Calculated properties

Sn6S5Te in C2/m
functional: SevenNet-0 (machine-learned potential)
E_f: -0.38 eV/atom

La2SeO5 in Aem2, at 4 GPa
functional: DFT-r2SCAN
volume: 15.9 A^3/atom

Rb₂LiIrBr₆ (rubidium lithium iridium bromide) in P3̄m1, +1.2% biaxial strain parallel to (112̄0)
functional: PET-OMat-S (machine-learned potential)
volume: 33.3 A^3/atom

CsIn₄Cl₅ (cesium indium chloride) in I4/m
functional: DFT-PBEsol
remark: without LO-TO splitting
highest Γ-point phonon frequency: 167 1/cm